Calculations on Sn4SeS7 in R3m with DFT (PBE) (remark: doubtful: it includes the strain energy of another functional's geometry) yield a mixing enthalpy with respect to Fd-3m SnS2 and Fd-3m SnSe2 of 1.488 meV per atom. Calculations on SnSeS in Imma with DFT (LDA) (remark: doubtful: it includes the strain energy of another functional's geometry) yield a mixing enthalpy with respect to Fd-3m SnS2 and Fd-3m SnSe2 of 2.335 meV per atom.